Calculated properties

Q: What does GAM give for Bi2O2Se in I4/mmm (+0.5% uniaxial strain along [100])?
A: The strain energy per atom is 0.119 meV/atom and the uniaxial normal stress (compression negative) is 0.530 GPa.

Task: estimate the HSE06 result for YCd2SbO6 in #146 (+0.75% shear strain between [0001] and [11-20]).
Answer: mean NN distance 2.056 Å, minimum first-shell distance around Y 2.205 Å and maximum first-shell bond length around yttrium 2.315 Å

Task: estimate the MACE-MPA-0 (machine-learned potential) result for the Cr-Mn-Al compound Cr3MnAl2 in #99 (on the lattice of Cr3MnGa2).
Answer: lowest zone-center optical phonon frequency (negative if imaginary) 126.0 cm-1

Q: What does LDA give for Al3NP2 in Imm2 (remark: without LO-TO splitting)?
A: The highest Γ-point phonon frequency is 670 cm-1.

Task: estimate the Stillinger-Weber (force field) result for Hg3Zn3Se4Te2 in #8 (at 1.5 GPa).
Answer: lowest zone-center optical phonon frequency (negative if imaginary) 49.07 cm-1

Task: estimate the WC result for the cesium aluminum selenide CsAlSe2 in #15.
Answer: theoretical Eg^dir 2.726 eV

Q: What does MS2 give for CaSnSSe in #25 (remark: doubtful: it includes the strain energy of another functional's geometry)?
A: The E_f is -1.30 eV per atom.

Task: estimate the PET-OMat-S (machine-learned potential) result for the Ba-Sc-Al compound BaSc3Al8 in #156.
Answer: Hill-averaged shear modulus GH 45.15 GPa, Young's modulus E in the Hill approximation 109.9 GPa, elastic stiffness constant C11 139.0 GPa, elastic stiffness constant C12 37.38 GPa, elastic stiffness constant C13 40.06 GPa and elastic stiffness constant C33 84.18 GPa

Task: estimate the r2SCAN result for Na3Sc2AlSb3H3 in #146.
Answer: theoretical band-gap energy 0.85 eV

Task: estimate the DD-PBE0 result for Ag6AsPS8 in #6 (-2.4% uniaxial strain along [100]).
Answer: theoretical Eg^dir 1.793 eV

Q: What does PET-OMat-S (machine-learned potential) give for the niobium tantalum titanium silicide Nb4Ta3TiSi4 in #12?
A: The bulk modulus B is 176 GPa.

Q: What does SOGGA give for InGa3P2Sb2 in #160?
A: The bulk modulus B is 61 GPa.

Task: estimate the PBEsol result for the lanthanum zirconium scandium germanide La2ZrScGe2 in #71 (at 2 GPa).
Answer: mean atomic volume 23.9 Å3/atom

Q: What does mBEEF give for the Mg-Y-Sc-Au compound MgYScAu2 in #119?
A: The density of states within about 0.2 eV of the Fermi energy is 0.820 states/eV per atom.

Task: estimate the r²SCAN+D3(BJ)+SOC result for Hf2TiSe3Te3 in #156 (+1.5% uniaxial strain along [11-20]).
Answer: theoretical band-gap energy 0.00 eV

Q: What does HISS give for Ga2GeSe in #122?
A: The theoretical band-gap energy is 1.62 eV.

Q: What does MS-B86bl give for the cesium mercury indium iodide CsHgInI6 in #149?
A: The E_f is -0.66 eV per atom.

Q: What does rVV10 give for the magnesium tin oxide MgSnO2 in #107 (+0.5% biaxial strain in the (100) plane)?
A: The strain energy per atom is 0.129 meV/atom and the average in-plane stress (tensile positive) is 0.235 GPa.

Q: What does PBEsol give for the barium strontium nickel silicide BaSr3Ni4Si4 in #107 (+0.75% biaxial strain in the (100) plane)?
A: The mean atomic volume is 23.5 Å3/atom.

Q: What does HSE06 give for CaIn2S3O in #8?
A: The E_f is -1.29 eV per atom.

Q: What does PBEsol give for La4Ga2Si3Ge3 in #5 (remark: without LO-TO splitting)?
A: The highest Γ-point phonon frequency is 413 cm-1.

Q: What does SevenNet-l3i5+D3(BJ) (machine-learned potential) give for the zinc cadmium aluminum iodide ZnCdAl2I8 in #1 (remark: without LO-TO splitting)?
A: The highest Γ-point phonon frequency is 365 cm-1.

Q: What does SG4 give for Ti3MoRh2 in P4/mmm?
A: The mean atomic volume is 14.8 Å3/atom.

Task: estimate the HSEsol result for the Mg-Pt-Rh-Cu compound Mg2PtRhCu4 in #139 (remark: without LO-TO splitting).
Answer: highest Γ-point phonon frequency 333 cm-1

Q: What does PBEsol give for cobalt digermanide (CoGe2) in #58?
A: The density of states within about 0.2 eV of the Fermi energy is 0.507 states/eV per atom, the unscreened plasma energy averaged over polarisation directions is 4.479 eV and the orientation-averaged ρλ product is 12.99 10⁻¹⁶ Ω m².

Task: estimate the HSE06 result for the scandium gallium aluminum nitride ScGa2AlN4 in #65 (+3% biaxial strain in the (010) plane, other dimensions held).
Answer: theoretical Eg^dir 1.383 eV, strain energy per atom 25.75 meV/atom and average in-plane stress (tensile positive) 13.31 GPa

Task: estimate the r2SCAN result for the lanthanum zirconium boride LaZrB4 in #191.
Answer: E_f -0.69 eV per atom

Task: estimate the WC result for Pd2P4SO11 in P2 (remark: doubtful: it includes the strain energy of another functional's geometry).
Answer: E_f -1.52 eV per atom

Q: What does PET-MAD-S 1.6 (machine-learned potential) give for Zr2Te3SeCl4 in #8 (remark: without LO-TO splitting)?
A: The highest Γ-point phonon frequency is 272 cm-1.

Task: estimate the r2SCAN result for Sr2CdPSb in Cmc21.
Answer: direction-averaged hole mass mh (harmonic mean) 0.381 m_e

Q: What does HISS+SOC give for BeCd3S2Te2 in #42?
A: The theoretical Eg^dir is 1.798 eV.

Q: What does HSE06 give for SrCaNI in P-3m1 (-1.5% biaxial strain in the (0001) plane)?
A: The theoretical Eg^dir is 3.113 eV.